{"formula": "Ru₂RhNiAl₄", "sg": "P4mm, no. 99", "xc": "r²SCAN", "V/N [Å3/atom]": 13}
{"formula": "In2Ga4Te3S3", "sg": "Cm", "xc": "HSE06+D3(BJ)", "theoretical smallest direct gap [eV]": 1.877}